Simulation summary

We ran RPBE at r²SCAN's lattice on the Al-Cr pair ($\mathrm{Al_{Si}}$–$\mathrm{Cr_{i}}$) in Si-I (defect charge 0, point group C3v) and found that its shortest Al–Si bond length at the defect (64-site supercell, single k-point) is 2.353 angstrom.